r2SCAN run on cubic HfTaNbIr [F-43m, #216] finished: nearest-neighbour Hf–Ir distance = 2.82 Å, nearest-neighbour Hf–Nb distance = 2.82 Å, nearest-neighbour Ta–Nb distance = 2.82 Å